First-principles data

At the HSE06 on r2SCAN geometries level, an O atom (bonded to 2 In, 1 Ga and 1 Zn at 1.85 to 2.24 Å) in reduced-density amorphous InGaZnO₄ (ρ = 5.53 g cm⁻³) (melt-quench model no. 7, without defects) (remark: such values missed their lab check; a learned potential made the glass) shows an oxygen-17 quadrupolar coupling C_Q of 3.63 MHz.